{"compound": "Al₆Ge₂Mn", "space_group": "P-62m, no. 189", "method": "HSE06", "calculated band gap [eV]": 0.0}